Computed values

C7H8N4Te in P21, (010)-plane biaxial strain: -1%
functional: HSE06+D3
remark: doubtful
hole mass (harmonic mean over directions): 8.291 m_e

MgGaInO4 in R3m, (0001)-plane biaxial strain: +0.8%
functional: r2SCAN
remark: doubtful
hole mass (harmonic mean over directions): 2.545 m_e